First-principles data

Within PBEsol on HSE06 geometries, the V$_\text{Zn}$-Al$_\text{Zn}$ complex in InGaZnO$_4$ (space group P2/m) (Ga and Zn ordered in rows, charge 0, spin 1/2, about C1 symmetry, nucleus: Zn with 4 O at 1.97 to 2.00 Å, 2.0 Å from the atom with the most spin) (remark: this charge is never the stable one) is found to have a ⁶⁷Zn quadrupolar coupling constant C$_Q$ of 8.18 MHz and a spin-up minus spin-down electron count in the atom's Voronoi cell of 0.007 electrons. Within HSE, the H$_\text{i}$-V$_\text{Zn}$ complex in wurtzite ZnO (charge +1, spin 1, about Cs symmetry, nucleus: Zn with 4 O at 1.94 to 2.02 Å, 2.02 Å from the atom with the most spin, mean of 2 alike) is found to have a ⁶⁷Zn quadrupolar coupling constant C$_Q$ of 18.9 MHz, an electric field gradient asymmetry parameter of 0.20, a spin-up minus spin-down electron count in the atom's Voronoi cell of 0.009 electrons, a s contribution to the site's PAW-sphere spin magnetisation of -0.005 electrons, a PAW-sphere p spin population of the atom of -0.005 electrons and an atomic d spin population ρ$_d$ (PAW sphere) of 0.019 electrons.